Relaxed structures from a DFT study of interstitial O near the interface of Al2O3 on As-terminated In0.5Ga0.5As(001)

They can include metastable forms and reference structures, such as a clean host or a free molecule. Learned potentials proposed many of the starting structures, and made any amorphous part.

A periodic cell (Al58As56Ga24H4In24O82, charge -2), relaxed in r2SCAN:
248
Lattice="11.849 0 0 0 11.7451 0 -0.5169 -0.4714 31.2563" pbc="T T T"
As 7.946 2.049 0.205
As 4.17 4.698 0.243
As 0.93 0.707 0.251
As 8.073 7.72 0.332
As 10.641 4.813 0.395
As 0.668 6.477 0.366
H 5.268 5.729 0.454
As 3.446 9.32 0.637
As 9.591 9.667 0.675
In 11.796 2.747 1.564
In 5.758 8.698 1.597
Ga 2.636 11.432 1.628
Ga 8.508 -0.013 1.731
In 5.731 2.925 1.661
Ga 2.578 5.721 1.847
In 11.728 8.53 1.834
Ga 9.025 5.899 1.888
As 4.109 1.292 3.013
As 10.068 1.37 3.108
As 7.384 4.387 3.126
As 4.149 7.162 3.194
As 7.234 10.172 3.224
As 1.414 4.117 3.291
As 1.368 10.089 3.307
As 10.145 7.285 3.518
Ga 8.684 2.814 4.584
Ga 2.844 2.72 4.661
In 5.704 5.699 4.687
Ga 2.793 8.622 4.685
In 11.574 11.6 4.656
In 5.644 11.662 4.654
In 11.714 5.632 4.777
Ga 8.647 8.747 4.762
As 1.413 1.284 6.112
As 7.313 1.356 6.096
As 4.112 10.143 6.149
As 4.159 4.191 6.17
As 10.016 4.219 6.164
As 1.443 7.171 6.183
As 7.275 7.22 6.155
As 10.027 10.175 6.21
Ga 8.661 -0.093 7.61
In 11.672 2.765 7.594
Ga 2.788 5.691 7.609
Ga 8.661 5.748 7.598
In 5.71 8.695 7.646
In 11.654 8.651 7.622
Ga 2.747 11.583 7.622
In 5.755 2.768 7.658
As 4.127 1.298 9.102
As 10.053 1.329 9.071
As 1.398 4.259 9.07
As 7.316 4.297 9.101
As 4.123 7.172 9.072
As 10.024 7.2 9.085
As 1.394 10.128 9.101
As 7.319 10.18 9.09
Ga 2.768 2.801 10.537
Ga 8.712 2.823 10.517
In 11.609 5.699 10.542
Ga 2.756 8.619 10.54
In 5.741 -0.132 10.612
In 11.643 -0.134 10.56
In 5.692 5.74 10.593
Ga 8.676 8.708 10.562
As 1.37 1.39 11.996
As 7.353 1.417 12.013
As 10.058 4.21 12.044
As 1.348 7.168 11.989
As 7.292 7.235 12.019
As 4.163 10.051 11.989
As 10.057 10.165 12.043
As 4.113 4.236 12.059
Ga 2.784 -0.148 13.306
Ga 8.646 5.713 13.415
Ga 8.744 -0.005 13.482
Ga 2.655 5.674 13.477
In -0.204 8.65 13.503
In -0.187 2.8 13.613
In 5.793 2.849 13.574
In 5.733 8.654 13.613
As 4.126 1.26 14.787
As 1.401 10.258 14.793
As 3.982 7.121 14.916
As 9.964 7.138 14.872
As 7.393 10.301 14.888
As 10.096 1.359 15.147
As 1.364 4.27 15.132
As 7.312 4.432 15.067
Ga 8.756 8.784 16.294
Ga 2.827 8.876 16.254
In 5.614 -0.166 16.397
Ga 2.761 2.544 16.409
Ga 8.697 2.962 16.514
In 11.517 5.801 16.519
In -0.117 -0.222 16.599
In 5.48 5.723 16.58
As 0.742 8.002 17.504
As 6.566 7.975 17.471
H 8.393 0.367 17.746
As 2.093 0.583 17.742
As 7.294 1.412 17.804
As 4.496 3.568 17.751
As 4.647 9.598 17.825
As 10.611 9.481 17.896
As 10.021 4.516 18.278
H 1.073 7.753 18.958
Al 3.01 4.045 19.516
O 9.614 -0.168 19.689
O 6.914 5.873 19.739
O 1.418 4.774 19.804
Al -0.111 3.819 19.938
Al 6.962 7.865 19.863
Al 1.581 1.076 20.046
O 0.024 2.016 19.971
Al 8.644 5.714 20.014
O 6.957 9.672 20.078
O 4.538 0.353 20.268
Al 7.476 1.805 20.265
O 8.77 7.511 20.364
Al 10.402 1.125 20.467
O 9.149 2.416 20.523
Al 8.343 10.727 20.454
O 2.763 2.485 20.554
O 3.883 5.169 20.606
Al 5.663 10.856 20.628
O 6.061 2.79 20.721
Al 4.479 1.949 20.783
Al 5.543 5.744 20.855
O 7.145 0.2 20.953
O 5.613 7.524 21.066
O 1.183 -0.154 21.207
Al 2.169 5.989 21.178
O 2.821 7.594 21.231
O 11.174 3.919 21.641
O 8.783 5.018 21.649
Al 9.748 8.297 21.656
O 0.402 6.443 21.771
O 9.059 9.93 21.845
Al 4.247 8.298 21.923
O 11.428 8.931 21.86
O 4.794 10.053 22.005
Al 9.367 3.374 22.07
O 10.486 0.753 22.219
O 6.279 5.083 22.333
Al 0.673 10.369 22.29
O 4.383 2.606 22.523
Al 6.171 3.327 22.483
O 2.009 4.678 22.452
O 7.804 2.537 22.617
Al 0.26 4.979 22.741
Al 2.709 3.164 22.837
Al 0.688 7.838 22.872
O 9.178 7.264 23.026
Al 7.962 5.902 23.057
O 1.786 9.325 23.138
Al 9.781 10.884 23.163
O 1.27 2.29 23.316
Al 11.437 1.755 23.351
O 4.268 7.783 23.642
Al 4.864 10.958 23.589
O 5.927 0.759 23.73
O 10.165 2.942 23.69
O -0.371 10.855 23.736
O 1.853 6.937 23.912
O 8.495 -0.005 24.001
Al 7.524 1.462 24
O 3.595 0.447 24.159
O 6.109 3.205 24.322
O 8.43 4.74 24.372
O -0.316 5.151 24.431
O 6.853 6.539 24.372
O -0.324 7.797 24.43
O 6.202 9.999 24.372
Al 4.666 1.927 24.452
Al 2.7 8.466 24.452
O 9.284 9.511 24.5
Al 9.802 7.836 24.63
O 3.169 3.211 24.665
Al 5.264 7.031 24.835
Al 10.046 4.249 24.925
O 3.793 9.883 24.881
Al 7.826 10.339 24.933
O -0.046 1.356 25.058
Al 6.644 4.8 25.051
Al 1.536 2.263 25.269
Al 0.776 6.571 25.313
Al -0.114 -0.347 25.386
O 4.865 5.389 25.364
Al 3.063 -0.386 25.693
O 7.955 1.675 25.779
Al 3.384 4.558 25.871
Al 5.396 9.771 25.975
O 1.366 10.68 25.965
O 2.21 5.774 26.145
O 9.546 7.011 26.113
O 1.924 8.216 26.142
O 2.507 1.183 26.339
O 4.986 1.919 26.262
O 5.265 8.026 26.335
O 1.016 3.437 26.391
O 10.348 -0.008 26.5
O 9.899 3.426 26.48
Al 9.592 1.645 26.572
O 7.209 10.117 26.578
Al 6.6 2.4 26.672
O 6.818 4.163 26.697
O 4.484 11.016 26.888
Al 1.093 9.456 27.289
O 0.2 6.705 27.383
O 11.114 9.25 27.376
Al 3.55 1.976 27.544
O 3.539 3.777 27.495
Al 10.34 7.642 27.52
Al 2.118 6.888 27.566
Al 10.69 10.865 28.04
Al 1.122 3.54 28.091
Al 5.203 7.571 28.071
Al 7.781 9.957 28.244
Al 9.7 3.668 28.31
Al 6.754 4.825 28.312
O 3.837 6.482 28.299
O 9.432 1.87 28.367
O 6.958 2.037 28.351
O 8.536 8.395 28.393
O 0.53 11.104 28.418
O 6.603 6.569 28.478
O 1.936 8.487 28.572
Al 4.831 11.192 28.637
O 1.932 2.052 28.723
O 11.353 4.08 28.71
O 8.432 4.827 28.802
O 1.754 5.156 28.802
O 4.792 9.118 28.837
O 9.101 11.072 28.758
O 4.539 1.293 28.889
Al 3.628 4.82 28.991
O 10.203 6.695 29.04
O 6.628 11.14 28.963
Al 8.036 0.787 29.14
Al -0.062 5.799 29.055
O 5.45 4.072 29.227
Al 8.38 6.783 29.201
O 3.08 11.032 29.254
Al 1.623 0.398 29.393
Al 5.747 2.332 29.638
Al 3.146 9.278 29.595
H 9.447 9.402 30.49

A periodic cell (Al58As56Ga24H4In24O82, charge -2), relaxed in r2SCAN:
248
Lattice="11.849 0 0 0 11.7451 0 -0.5169 -0.4714 31.2563" pbc="T T T"
As 0.888 0.757 0.247
As 7.909 2.094 0.267
As 4.162 4.736 0.278
As 7.801 7.653 0.334
As 10.514 4.847 0.369
As 0.564 6.498 0.368
H 5.265 5.744 0.562
As 3.445 9.348 0.659
As 9.364 9.575 0.674
In 11.691 2.788 1.546
Ga 2.568 11.423 1.627
In 5.653 2.938 1.714
In 5.721 8.651 1.7
Ga 2.507 5.732 1.84
In 11.56 8.553 1.814
Ga 8.439 11.689 1.755
Ga 8.846 5.954 1.866
As 4.03 1.29 3.036
As 10.003 1.365 3.108
As 7.32 4.375 3.17
As 4.048 7.165 3.236
As 1.334 4.128 3.285
As 1.269 10.074 3.283
As 7.145 10.204 3.303
As 10.048 7.262 3.522
Ga 8.624 2.8 4.598
In 5.568 -0.052 4.7
Ga 2.768 2.728 4.656
In 5.631 5.7 4.698
Ga 2.694 8.625 4.691
In 11.513 11.6 4.65
In 11.642 5.642 4.772
Ga 8.583 8.755 4.767
As 1.353 1.277 6.119
As 7.261 1.36 6.136
As 4.091 4.186 6.182
As 9.964 4.213 6.175
As 1.37 7.164 6.202
As 7.219 7.215 6.166
As 4.036 10.139 6.161
As 9.977 10.173 6.22
Ga 8.612 -0.104 7.62
In 11.622 2.76 7.593
Ga 2.731 5.685 7.612
Ga 8.609 5.74 7.599
In 5.651 8.691 7.639
In 11.597 8.653 7.63
Ga 2.689 11.579 7.63
In 5.7 2.78 7.671
As 4.085 1.289 9.111
As 10.014 1.317 9.081
As 1.358 4.241 9.08
As 7.277 4.289 9.119
As 4.079 7.159 9.077
As 9.98 7.188 9.096
As 1.35 10.114 9.117
As 7.276 10.16 9.098
Ga 2.733 2.788 10.54
Ga 8.68 2.808 10.519
In 11.576 5.688 10.536
Ga 2.72 8.603 10.539
In 5.706 -0.143 10.605
In 11.606 -0.143 10.563
In 5.655 5.734 10.592
Ga 8.637 8.69 10.563
As 1.348 1.364 12.005
As 7.331 1.392 12.017
As 10.041 4.189 12.047
As 1.323 7.144 11.998
As 7.267 7.211 12.029
As 4.14 10.028 11.985
As 10.031 10.145 12.05
As 4.088 4.221 12.067
Ga 2.764 -0.179 13.3
Ga 8.634 5.688 13.405
Ga 8.725 -0.029 13.48
Ga 2.639 5.657 13.481
In -0.224 8.63 13.499
In -0.199 2.782 13.607
In 5.774 2.829 13.563
In 5.716 8.641 13.601
As 4.129 1.214 14.776
As 1.397 10.222 14.8
As 3.976 7.108 14.922
As 9.947 7.114 14.872
As 7.385 10.268 14.894
As 10.093 1.332 15.145
As 1.363 4.236 15.138
As 7.311 4.401 15.06
Ga 8.756 8.76 16.298
Ga 2.836 8.855 16.267
In 5.616 -0.202 16.398
Ga 2.781 2.508 16.386
Ga 8.684 2.92 16.498
In 11.509 5.77 16.494
In 5.503 5.721 16.552
In -0.119 11.493 16.589
As 0.737 7.967 17.492
As 6.58 7.956 17.51
H 8.438 0.303 17.742
As 2.103 0.547 17.727
As 4.598 3.502 17.671
As 7.332 1.341 17.81
As 10.615 9.449 17.902
As 4.659 9.575 17.859
As 10.012 4.498 18.276
H 1.046 7.675 18.945
Al 3.077 3.916 19.389
O 9.658 -0.255 19.744
O 1.477 4.641 19.695
O 6.957 5.886 19.777
Al -0.104 3.756 19.871
Al 6.976 7.83 19.906
Al 1.607 1.045 20.023
O 0.038 1.965 19.953
Al 8.694 5.709 20.035
O 7.005 9.61 20.165
O 4.59 0.306 20.303
Al 7.513 1.73 20.258
Al 10.457 1.04 20.499
O 9.192 2.331 20.538
O 2.818 2.432 20.483
O 3.894 5.149 20.479
O 8.81 7.481 20.482
Al 8.402 10.65 20.535
O 6.106 2.737 20.714
Al 5.712 10.81 20.658
Al 4.515 1.907 20.793
Al 5.55 5.715 20.832
O 7.201 0.142 20.994
Al 2.215 5.821 20.978
O 5.526 7.493 21.055
O 1.162 -0.135 21.221
O 2.718 7.526 21.288
O 0.467 6.372 21.517
O 11.212 3.894 21.587
O 8.825 5 21.671
Al 9.844 8.23 21.768
O -0.292 8.871 21.844
O 9.153 9.864 21.927
Al 9.393 3.339 22.029
Al 4.216 8.301 21.968
O 4.818 10.018 22.025
O 10.569 0.668 22.262
O 6.294 5.069 22.308
Al 1.168 7.862 22.252
Al 0.666 10.411 22.34
O 2.076 4.744 22.433
O 4.401 2.64 22.493
Al 6.202 3.311 22.465
O 7.837 2.539 22.625
Al 0.29 5.009 22.629
Al 2.76 3.225 22.868
O 1.983 9.423 22.94
Al 7.995 5.883 23.061
O 9.27 7.215 23.167
Al -0.352 1.771 23.312
O 1.296 2.384 23.288
Al 9.787 10.837 23.263
O 10.177 2.899 23.63
Al 4.857 10.976 23.59
O 5.942 0.772 23.714
O 4.135 7.733 23.667
O -0.369 10.716 23.827
O 1.469 7.209 23.859
O 8.507 -0.002 24.034
Al 7.534 1.475 24.016
O 3.602 0.504 24.13
O 6.134 3.215 24.294
O -0.287 5.1 24.321
O 6.862 6.575 24.332
O 8.475 4.781 24.422
O 6.192 10.016 24.387
Al 4.696 1.951 24.456
Al 2.61 8.574 24.459
O 9.204 9.473 24.6
O 3.213 3.259 24.655
Al 5.255 7.068 24.835
O 3.791 9.949 24.845
Al 10.085 4.164 24.859
Al 9.489 7.764 24.898
O 0.028 1.35 24.997
Al 7.785 10.391 25.001
Al 6.64 4.806 25.062
Al 1.557 2.327 25.264
O 4.902 5.411 25.331
Al 0.728 6.441 25.26
Al -0.096 -0.32 25.425
O 11.151 7.488 25.388
Al 3.078 -0.309 25.68
O 7.943 1.664 25.808
Al 3.424 4.599 25.872
O 2.307 5.903 25.982
Al 5.362 9.826 25.998
O 1.407 10.754 25.959
O 2.023 8.366 26.164
O 2.524 1.26 26.315
O 5 1.916 26.253
O 5.245 8.083 26.305
O 9.976 3.383 26.427
O 1.08 3.543 26.374
O 10.373 0.033 26.519
Al 9.563 1.64 26.618
O 9.025 7.252 26.552
O 7.139 10.234 26.626
Al 6.595 2.387 26.719
O 6.798 4.128 26.671
O 4.437 11.071 26.896
Al 10.763 7.578 27.194
O 11.189 9.304 27.394
Al 1.164 9.604 27.356
Al 3.544 2.041 27.547
O 3.603 3.836 27.475
O 0.457 6.655 27.476
Al 2.249 7.06 27.464
Al 1.145 3.589 28.109
Al 5.276 7.636 28.06
Al 10.676 10.876 28.08
O 6.614 6.513 28.161
Al 9.745 3.714 28.269
Al 6.784 4.793 28.296
O 3.859 6.552 28.27
Al 8.465 6.912 28.309
Al 7.645 10.099 28.335
O 9.432 1.934 28.386
O 6.967 2.16 28.413
O 0.539 11.174 28.411
O 8.509 4.921 28.559
O 2 8.585 28.576
Al 4.8 11.296 28.649
O 1.933 2.078 28.689
O 11.374 4.151 28.673
O 10.261 6.843 28.766
O 8.01 8.533 28.756
O 4.82 9.189 28.816
O 9.067 11.149 28.752
O 4.529 1.389 28.889
O 1.823 5.065 28.907
O 6.57 -0.41 29
Al 3.646 4.882 29.002
Al -0.029 5.865 29.095
Al 8.034 0.889 29.209
O 5.461 4.151 29.267
O 3.086 11.099 29.291
Al 1.62 0.456 29.425
Al 3.202 9.334 29.635
Al 5.726 2.407 29.702
H 9.217 9.308 30.492

A periodic cell (Al58As56Ga24H4In24O82, charge -2), relaxed in r2SCAN:
248
Lattice="11.849 0 0 0 11.7451 0 -0.5169 -0.4714 31.2563" pbc="T T T"
As 7.976 2.066 0.238
As 4.194 4.728 0.234
As 1.019 0.714 0.283
As 0.67 6.484 0.288
As 8.11 7.713 0.345
As 10.662 4.801 0.368
H 5.288 5.758 0.467
As 3.453 9.352 0.532
As 9.626 9.664 0.686
In 5.744 8.726 1.531
In -0.026 2.734 1.552
Ga 2.693 11.427 1.637
Ga 8.528 -0.017 1.727
In 5.748 2.938 1.657
Ga 2.569 5.75 1.806
In 11.771 8.516 1.809
Ga 9.062 5.882 1.884
As 4.145 1.297 3.017
As 10.083 1.373 3.103
As 7.399 4.396 3.123
As 4.149 7.188 3.153
As 7.236 10.161 3.196
As 1.429 4.133 3.266
As 1.397 10.08 3.294
As 10.178 7.283 3.504
Ga 2.857 2.729 4.636
Ga 8.693 2.81 4.574
In 11.592 11.591 4.63
In 5.669 11.655 4.648
In 5.701 5.72 4.651
Ga 2.801 8.616 4.676
Ga 8.658 8.738 4.733
In 11.729 5.626 4.769
As 1.423 1.284 6.087
As 7.327 1.351 6.09
As 4.169 4.2 6.145
As 7.282 7.218 6.133
As 4.121 10.14 6.137
As 10.023 4.216 6.153
As 1.452 7.165 6.176
As 10.034 10.171 6.184
Ga 8.67 -0.103 7.592
In 5.753 2.767 7.634
In 11.676 2.751 7.572
Ga 2.793 5.681 7.594
Ga 8.66 5.741 7.579
In 11.653 8.645 7.6
In 5.715 8.686 7.626
Ga 2.749 11.581 7.601
As 1.4 4.245 9.049
As 4.124 1.297 9.082
As 10.056 1.319 9.056
As 7.313 4.288 9.086
As 4.126 7.162 9.055
As 10.022 7.195 9.066
As 1.391 10.123 9.081
As 7.321 10.173 9.071
In 11.635 -0.149 10.545
Ga 2.758 2.789 10.522
Ga 8.706 2.808 10.498
In 11.605 5.681 10.51
Ga 2.751 8.606 10.512
Ga 8.671 8.698 10.542
In 5.734 -0.14 10.583
In 5.685 5.726 10.578
As 1.355 1.377 11.984
As 7.347 1.398 11.995
As 4.1 4.223 12.046
As 10.052 4.199 12.02
As 1.34 7.151 11.96
As 7.287 7.224 11.999
As 4.155 10.04 11.957
As 10.045 10.154 12.032
Ga 2.764 -0.176 13.276
Ga 8.64 5.698 13.387
Ga 8.722 -0.027 13.477
In 5.779 2.827 13.548
Ga 2.637 5.662 13.458
In -0.22 8.62 13.472
In -0.213 2.783 13.597
In 5.728 8.653 13.58
As 4.115 1.224 14.748
As 1.378 10.227 14.764
As 3.969 7.129 14.878
As 9.943 7.127 14.858
As 7.375 10.279 14.896
As 7.293 4.427 15.028
As 10.055 1.358 15.142
As 1.33 4.261 15.114
Ga 2.826 8.872 16.231
Ga 2.75 2.529 16.344
Ga 8.727 8.75 16.305
In 5.578 -0.192 16.392
Ga 8.629 2.957 16.512
In 5.467 5.737 16.521
In 11.472 5.785 16.515
In -0.158 -0.246 16.55
As 6.571 7.935 17.532
As 0.727 7.982 17.482
As 4.522 3.563 17.639
H 8.326 0.37 17.721
As 2.056 0.554 17.659
As 7.224 1.41 17.804
As 4.636 9.56 17.83
As 10.597 9.462 17.895
As 9.923 4.576 18.308
H 1.056 7.702 18.934
Al 2.993 3.951 19.37
O 9.563 -0.108 19.592
O 1.383 4.665 19.733
Al 1.522 1.083 19.934
O -0.041 2.022 19.886
Al -0.193 3.811 19.881
O 6.902 5.89 19.901
Al 6.912 7.824 19.959
Al 8.627 5.729 20.183
O 6.959 9.62 20.161
O 4.52 0.239 20.317
Al 7.404 1.794 20.283
O 2.754 2.411 20.345
Al 10.319 1.19 20.389
O 3.762 5.19 20.443
Al 8.364 10.707 20.387
O 9.064 2.485 20.484
O 8.784 7.502 20.57
O 5.935 2.686 20.73
Al 5.688 10.812 20.727
Al 4.367 1.83 20.832
Al 5.419 5.718 20.886
O 7.17 0.163 20.96
O 5.431 7.518 21.037
Al 2.137 5.771 21.067
O 1.209 -0.081 21.186
O 2.655 7.477 21.432
O 11.097 3.94 21.592
O 0.419 6.375 21.63
Al 9.935 8.344 21.686
O 9.23 9.965 21.728
O 8.773 5.097 21.865
O -0.215 8.962 21.866
Al 4.172 8.293 22.009
O 10.39 0.836 22.132
Al 9.337 3.347 22.092
O 4.794 10.004 22.089
Al 0.78 10.47 22.321
O 5.827 4.97 22.366
Al 1.126 7.848 22.388
O 4.218 2.495 22.533
Al 6.027 3.283 22.466
O 1.924 4.579 22.496
O 7.746 2.591 22.575
Al 0.173 4.988 22.68
O 1.986 9.4 23.044
Al 9.74 11.04 23.041
Al 2.624 3.102 23.097
O 9.717 7.375 23.219
Al 8.429 6.121 23.33
Al 11.368 1.501 23.516
O 1.194 2.167 23.634
O -0.305 11.182 23.644
O 5.893 0.771 23.726
O 10.185 2.875 23.691
O 4.142 7.672 23.695
Al 4.841 10.957 23.663
O 8.46 0.125 23.899
Al 7.465 1.569 24.011
O 1.298 7.204 24.046
O 6.955 6.594 24.185
O 3.57 0.422 24.27
O 6.163 3.15 24.328
O 9.28 9.709 24.312
O -0.352 5.149 24.411
O 6.251 10.047 24.4
Al 4.646 1.88 24.53
O 8.556 4.809 24.521
Al 2.677 8.506 24.51
O 3.309 3.226 24.733
Al 5.379 7.073 24.787
Al 10.134 8.281 24.792
O 3.843 9.877 24.905
Al 7.866 10.509 24.948
Al 10.106 4.114 24.959
Al 6.732 4.78 24.983
O -0.352 1.262 25.363
O 5.059 5.433 25.354
Al 0.831 6.149 25.413
O -0.269 9.094 25.393
Al 1.291 2.104 25.524
Al -0.245 10.957 25.472
O 8.035 1.671 25.774
Al 3.05 11.321 25.82
Al 3.642 4.53 25.871
O 2.417 5.708 25.999
Al 5.46 9.797 26.006
O 9.595 7.362 26.114
O 2.341 8.172 26.202
O 1.396 10.657 26.165
O 5.048 1.911 26.315
O 5.441 8.035 26.308
O 2.505 1.199 26.441
O 0.957 3.507 26.421
O 10.131 -0.317 26.501
Al 9.8 1.517 26.499
O 9.974 3.374 26.505
O 7.274 10.196 26.597
Al 6.691 2.375 26.689
O 6.881 4.147 26.666
Al 0.915 9.007 26.946
O 4.534 11.04 26.9
O 0.359 6.702 27.123
O 3.655 3.805 27.491
Al 2.298 6.828 27.512
Al 3.605 2.012 27.592
Al 10.05 7.983 27.663
O 11.182 9.324 27.918
Al 5.277 7.587 28.046
Al 1.15 3.614 28.13
O 3.963 6.442 28.243
Al 10.675 11.011 28.191
O 9.49 1.833 28.33
Al 9.756 3.626 28.299
Al 6.807 4.795 28.288
Al 7.748 10.047 28.299
O 0.194 0.216 28.423
O 6.999 2.05 28.381
O 6.662 6.547 28.475
O 1.826 8.349 28.521
O 8.457 8.44 28.466
O -0.465 4.178 28.696
O 1.816 5.252 28.702
Al 4.782 11.185 28.662
O 2.066 2.24 28.8
O 8.486 4.804 28.796
O 4.707 9.112 28.773
O 4.554 1.287 28.943
Al -0.024 5.921 28.914
O 10.22 6.748 28.919
O 9.059 11.094 28.907
Al 3.724 4.815 29
O 6.558 11.136 29.019
O 2.946 11.06 29.13
Al 8.106 0.856 29.175
O 5.516 4.065 29.245
Al 8.39 6.728 29.247
Al 1.583 0.574 29.37
Al 2.999 9.289 29.443
Al 5.785 2.317 29.667
H 9.487 9.402 30.507

A periodic cell (Al58As56Ga24H4In24O82, charge -2), relaxed in HSE06:
248
Lattice="11.849 0 0 0 11.7451 0 -0.5169 -0.4714 31.2563" pbc="T T T"
As 7.925 2.08 0.233
As 4.172 4.726 0.233
As 0.991 0.741 0.298
As 0.644 6.498 0.307
As 10.645 4.816 0.37
H 5.263 5.764 0.447
As 8.063 7.741 0.387
As 3.397 9.331 0.505
As 9.583 9.681 0.698
In 5.695 8.749 1.527
In 11.81 2.761 1.566
Ga 2.672 11.428 1.624
Ga 8.493 0.004 1.742
In 5.705 2.951 1.663
Ga 2.557 5.76 1.806
In 11.739 8.537 1.809
Ga 9.035 5.891 1.889
As 4.127 1.3 3.023
As 10.066 1.392 3.102
As 7.373 4.398 3.121
As 4.134 7.204 3.154
As 7.197 10.176 3.196
As 1.408 4.157 3.278
As 1.376 10.091 3.29
As 10.16 7.296 3.503
Ga 2.841 2.74 4.641
Ga 8.679 2.825 4.583
In 5.692 5.739 4.65
In 11.58 11.61 4.627
In 5.655 -0.069 4.661
Ga 2.785 8.631 4.68
Ga 8.637 8.755 4.732
In 11.715 5.653 4.778
As 1.406 1.297 6.095
As 7.316 1.366 6.102
As 4.166 4.216 6.144
As 7.269 7.231 6.139
As 4.115 10.153 6.144
As 10.02 4.233 6.159
As 1.44 7.184 6.189
As 10.03 10.185 6.18
Ga 8.67 -0.09 7.601
In 5.75 2.789 7.64
In 11.672 2.771 7.582
Ga 2.792 5.695 7.601
Ga 8.658 5.758 7.588
In 5.711 8.703 7.634
In 11.647 8.669 7.607
Ga 2.744 11.597 7.61
As 4.132 1.314 9.09
As 10.064 1.332 9.066
As 1.399 4.26 9.062
As 7.311 4.303 9.095
As 4.133 7.174 9.065
As 10.029 7.211 9.077
As 1.387 10.137 9.093
As 7.322 10.182 9.082
Ga 2.769 2.807 10.536
Ga 8.712 2.823 10.508
In 11.615 5.705 10.524
Ga 2.756 8.621 10.524
In 5.743 -0.123 10.589
In 11.645 -0.129 10.56
In 5.693 5.742 10.591
Ga 8.679 8.711 10.559
As 1.37 1.391 12
As 7.351 1.413 12.006
As 10.072 4.212 12.027
As 1.349 7.168 11.982
As 7.294 7.233 12.018
As 4.174 10.051 11.965
As 10.065 10.166 12.047
As 4.12 4.239 12.065
Ga 2.791 -0.162 13.29
Ga 8.657 5.703 13.403
Ga 8.741 -0.008 13.483
Ga 2.656 5.68 13.48
In -0.2 8.642 13.499
In -0.188 2.806 13.606
In 5.793 2.839 13.57
In 5.738 8.664 13.594
As 4.141 1.23 14.778
As 1.404 10.249 14.786
As 3.993 7.143 14.91
As 9.97 7.13 14.872
As 7.385 10.295 14.896
As 10.09 1.373 15.144
As 1.35 4.278 15.137
As 7.319 4.426 15.055
Ga 8.751 8.771 16.288
Ga 2.846 8.893 16.259
In 5.625 -0.169 16.419
Ga 2.769 2.542 16.366
Ga 8.68 2.962 16.536
In 5.496 5.739 16.543
In 11.495 5.797 16.542
In -0.124 -0.216 16.564
As 0.722 8.018 17.479
As 6.589 7.963 17.512
As 4.6 3.518 17.635
As 2.076 0.579 17.71
H 8.441 0.345 17.753
As 7.329 1.375 17.841
As 4.681 9.58 17.842
As 10.606 9.495 17.872
As 9.993 4.542 18.337
H 1.04 7.749 18.933
Al 3.058 3.909 19.36
O 9.63 -0.138 19.747
O 1.455 4.63 19.684
O 6.958 5.9 19.836
Al 6.973 7.838 19.927
Al 1.561 1.076 20.014
O 0.012 2.029 20.011
Al -0.131 3.818 19.964
Al 8.674 5.736 20.144
O 7.023 9.629 20.179
O 4.581 0.254 20.295
Al 7.501 1.761 20.318
O 2.819 2.415 20.427
O 3.844 5.181 20.386
Al 10.41 1.145 20.536
O 8.825 7.51 20.534
Al 8.414 10.694 20.521
O 9.156 2.444 20.595
O 6.037 2.675 20.743
Al 5.734 10.815 20.709
Al 4.464 1.838 20.823
Al 5.493 5.716 20.836
O 7.203 0.156 21.021
Al 2.205 5.804 20.954
O 5.505 7.512 21.001
O 1.169 -0.109 21.22
O 2.73 7.525 21.234
O 0.472 6.387 21.466
O 11.177 3.997 21.678
Al 9.935 8.316 21.712
O 8.765 5.089 21.822
O -0.211 8.91 21.768
Al 4.217 8.301 21.915
O 9.226 9.931 21.886
Al 9.365 3.404 22.145
O 4.818 10.01 22.05
Al 1.203 7.861 22.194
O 10.512 0.777 22.29
O 5.948 4.977 22.315
Al 0.72 10.42 22.334
O 2.053 4.718 22.418
O 4.316 2.524 22.537
Al 6.105 3.287 22.475
O 7.794 2.573 22.65
Al 0.302 5.136 22.713
Al 2.723 3.218 22.921
O 2.016 9.384 22.93
O 9.577 7.34 23.206
Al 9.795 10.953 23.23
O 1.277 2.368 23.348
Al 8.318 6.064 23.284
Al -0.372 1.788 23.386
O 4.196 7.697 23.6
Al 4.818 10.924 23.642
O 5.879 0.733 23.737
O 10.209 2.97 23.738
O 1.549 7.066 23.738
O -0.34 10.786 23.758
O 8.435 0.036 23.978
Al 7.455 1.498 24.025
O 3.542 0.393 24.231
O 6.893 6.55 24.224
O 6.122 3.151 24.335
O -0.359 5.317 24.404
Al 2.685 8.454 24.367
O 6.196 9.986 24.4
Al 4.624 1.858 24.485
O 8.521 4.796 24.504
O 9.3 9.626 24.548
O 3.196 3.188 24.701
Al 5.314 7.05 24.768
Al 10 8.055 24.844
O 3.784 9.838 24.885
O 0.036 1.26 25.026
Al 10.139 4.239 24.986
Al 6.668 4.785 24.985
Al 7.806 10.402 24.968
Al 1.544 2.218 25.313
O 4.926 5.408 25.289
Al 0.804 6.612 25.307
O -0.176 8.185 25.291
Al -0.129 11.341 25.452
O 7.913 1.688 25.799
Al 3.48 4.559 25.841
Al 2.995 11.266 25.781
O 2.193 5.66 26.013
O 2.198 8.018 26.027
Al 5.39 9.756 26.002
O 1.29 10.505 26.056
O 9.346 7.251 26.201
O 4.96 1.894 26.275
O 5.35 7.998 26.296
O 10.243 0.009 26.437
O 2.473 1.127 26.4
O 0.923 3.384 26.386
O 9.905 3.418 26.517
Al 9.524 1.658 26.619
O 7.183 10.159 26.608
Al 6.557 2.422 26.673
O 6.788 4.186 26.672
Al 0.802 8.869 26.854
O 4.467 11 26.884
O 0.307 6.778 27.35
O 3.593 3.788 27.441
Al 2.199 6.762 27.529
Al 3.523 1.99 27.561
O 11.021 9.361 27.625
Al 9.968 7.923 27.661
Al 5.197 7.576 28.041
Al 1.093 3.595 28.07
Al 10.635 11.044 28.081
O 3.888 6.422 28.222
Al 6.733 4.827 28.297
Al 7.683 10.039 28.296
O 9.373 1.92 28.404
O 6.907 2.058 28.351
Al 9.695 3.699 28.352
O 1.859 8.432 28.391
O 0.212 0.075 28.455
O 6.584 6.571 28.509
O 8.403 8.46 28.518
Al 4.743 11.202 28.64
O 11.342 4.195 28.678
O 1.792 5.188 28.729
O 2.009 2.215 28.766
O 8.401 4.839 28.823
O 4.694 9.116 28.766
O 9.003 11.146 28.758
O 4.5 1.296 28.909
Al 3.645 4.784 28.968
Al -0.089 5.932 28.963
O 10.136 6.765 28.994
O 6.522 11.164 29.021
Al 7.986 0.85 29.172
O 5.438 4.072 29.226
O 2.948 11.077 29.158
Al 8.308 6.76 29.287
Al 1.565 0.562 29.383
Al 2.979 9.307 29.408
Al 5.708 2.334 29.649
H 9.417 9.434 30.512
